DFT results

Na3SbSe2S2 (Fmm2, no. 42)
functional: r2SCAN
remark: doubtful: the cell and its end members may not have kept one structure
mixing energy relative to Na3SbS4 and Na3SbSe4 in the I-43m structure: -4.735 meV/atom